First-principles data

Crystal; Space group; System; Theory; Result
CdSnSe2; -; two-dimensional structure; vdW-DF-cx; harmonic mean of the directional hole effective masses 0.731 m0
CdPbSSe; #156; +1% uniaxial strain along [11-20], other dimensions held; r2SCAN; "harmonic mean of the directional hole effective masses 0.529 m0; ΔE vs. the undeformed cell 0.560 meV/atom; longitudinal stress in uniaxial tension (+) or compression (−) 0.900 GPa"